DFT results

Crystal & System & Theory & Remark & Shortest Hf–O bond length [Å] & Largest bond length d(Hf–O) [Å] & Distance from Hf to the nearest O atom of the adsorbate [Å] & Maximum Hf–O bond distance to the adsorbate [Å] \\
\hline
clean monoclinic HfO$_2$(001) surface & surface Hf atom (bonded to 5 O, and to 2 O of the adsorbate; 0.8 Å below the adsorbate-free surface's top heavy atom) beside reacted Si(OEt)4 (split into C6H15O3Si (on Hf and O) and C2H5O (on Hf)), adsorption density 0.95 nm⁻² & r2SCAN+rVV10 & the surface is metastable, as it has a lower form; other products may be lower & 1.97 & 2.60 & 2.03 & 2.68 \\